First-principles data

NaAuSn [Pnma], (210) surface plane | r2SCAN | work function 3.69 eV
BaLa2Cu6 [P6/mmm], (10-13) surface plane | r2SCAN | work function 2.95 eV
Mg3Ti2O5 [R-3m], (01-12) surface plane | r2SCAN | work function 2.71 eV
LaPt2Sn2 [P4/nmm], (103) surface plane | r2SCAN | work function 4.04 eV
Ti5AlSb2 [I4/mcm], (101) surface | r2SCAN | work function 3.86 eV
SrPd2Si2 [I4/mmm], (001) surface | r²SCAN+rVV10 | work function 1.72 eV
Li2Sr3Rh7 [R-3m], (0001) surface plane, another cut | r2SCAN | work function 2.35 eV
ThAsSe [P4/nmm], (001) surface plane | r2SCAN | work function 3.85 eV